{"compound": "tetragonal Ni3AuAl2", "space_group": "P4/mmm, no. 123", "method": "DFT (r2SCAN)", "density of states at the Fermi energy including spin-orbit interaction [per eV per atom]": 0.48}
{"compound": "orthorhombic U2Ir3Si5", "space_group": "Ibam, no. 72", "method": "DFT (r2SCAN)", "density of states at the Fermi energy including spin-orbit interaction [per eV per atom]": 0.64}